Within PBEsol on r²SCAN geometries, the recoil ejection of S from the surface of monoclinic HfO₂(-111), initially bare, with O replaced by S at 0.8 per nm² (kick along the outward normal to the S atom, which has 3 S-Hf bonds to the surface and is outermost, 1.31 nm² cell at 0 K) (remark: not checked against measurements) is found to have a frozen-atom removal energy (to take neutral S far away with every atom frozen) of 7.99 eV.